DFT results

| compound | symmetry | system | method | result |
|---|---|---|---|---|
| tetragonal TiZrGe | I4/mmm, #139 | - | r2SCAN meta-GGA | resistivity times mean free path, ρλ (along c) 14.92 10⁻¹⁶ Ω m²; energy relative to the P-62m structure 27.14 meV/atom |
| tetragonal PtMg2 | I4/mcm, #140 | constrained to the Mg2Ni lattice | r2SCAN meta-GGA | resistivity times mean free path, ρλ (along c) 28.17 10⁻¹⁶ Ω m² |
| tetragonal Al4Ti | I4/m, #87 | - | r2SCAN meta-GGA | resistivity times mean free path, ρλ (along c) 20.45 10⁻¹⁶ Ω m² |
| Sc2In2O | R-3m | - | r2SCAN meta-GGA | resistivity times mean free path, ρλ (along c) 32.70 10⁻¹⁶ Ω m² |
| Zr4NiSn | I422 | on the lattice of Zr4NiGe | r2SCAN meta-GGA | resistivity times mean free path, ρλ (along c) 15.03 10⁻¹⁶ Ω m² |
| TiCuPt | P63/mmc | - | DFT (PBEsol) | resistivity times mean free path, ρλ (along c) 6.342 10⁻¹⁶ Ω m² |
| tetragonal SnTiLu | P4/nmm, #129 | - | DFT (PBEsol) | resistivity times mean free path, ρλ (along c) 45.85 10⁻¹⁶ Ω m² |
| BaMg2AgGe | I4mm | - | r2SCAN meta-GGA | resistivity times mean free path, ρλ (along c) 19.72 10⁻¹⁶ Ω m² |
| tetragonal GaAgMg2Ba | I4mm, #107 | - | r2SCAN meta-GGA | resistivity times mean free path, ρλ (along c) 20.34 10⁻¹⁶ Ω m² |
| tetragonal GaZn2Lu3 | P4/mmm, #123 | - | r2SCAN meta-GGA | resistivity times mean free path, ρλ (along c) 15.54 10⁻¹⁶ Ω m² |
| hexagonal ordered Ba0.5Sr0.5Ga2 | P6/mmm, #191 | - | r2SCAN meta-GGA | resistivity times mean free path, ρλ (along c) 70.42 10⁻¹⁶ Ω m² |
| hexagonal CuZnSr2As2 | P-6m2, #187 | - | r2SCAN meta-GGA | resistivity times mean free path, ρλ (along c) 389.5 10⁻¹⁶ Ω m² |
| tetragonal Y2Zn | P4/mmm, #123 | - | r2SCAN meta-GGA | resistivity times mean free path, ρλ (along c) 31.69 10⁻¹⁶ Ω m² |
| tetragonal AlZnLa | P4/nmm, #129 | - | DFT (PBEsol) | resistivity times mean free path, ρλ (along c) 26.02 10⁻¹⁶ Ω m² |
| TaCu2Ga3 | P4/mmm | - | DFT (PBEsol) | resistivity times mean free path, ρλ (along c) 9.996 10⁻¹⁶ Ω m² |
| tetragonal ordered Sr0.5Ca1.5Zn | P4mm, #99 | - | r2SCAN meta-GGA | resistivity times mean free path, ρλ (along c) 17.94 10⁻¹⁶ Ω m² |
| rhombohedral IrV3Zr2 | R-3m, #166 | - | r2SCAN meta-GGA | resistivity times mean free path, ρλ (along c) 18.56 10⁻¹⁶ Ω m² |
| Zn2As | P4/nmm | - | DFT (PBEsol) | resistivity times mean free path, ρλ (along c) 7.640 10⁻¹⁶ Ω m² |
| tetragonal InCu2Sr2Si | P4mm, #99 | - | r2SCAN meta-GGA | resistivity times mean free path, ρλ (along c) 86.29 10⁻¹⁶ Ω m² |
| tetragonal ordered Zr2Ge0.5Si0.5 | I422, #97 | - | r2SCAN meta-GGA | resistivity times mean free path, ρλ (along c) 11.52 10⁻¹⁶ Ω m² |
| tetragonal Ga2ZnCuLa | I-4m2, #119 | - | r2SCAN meta-GGA | resistivity times mean free path, ρλ (along c) 11.44 10⁻¹⁶ Ω m² |
| Y4HfRu | P4/mmm | on the lattice of Sc4HfRu | r2SCAN meta-GGA | resistivity times mean free path, ρλ (along c) 19.60 10⁻¹⁶ Ω m² |
| rhombohedral La2Si2Te | R-3m, #166 | - | r2SCAN meta-GGA | resistivity times mean free path, ρλ (along c) 262.9 10⁻¹⁶ Ω m² |
| trigonal SnIn2Cu2 | P-3m1, #164 | constrained to the Rh2In2Sn lattice | DFT (PBEsol) | resistivity times mean free path, ρλ (along c) 10.49 10⁻¹⁶ Ω m² |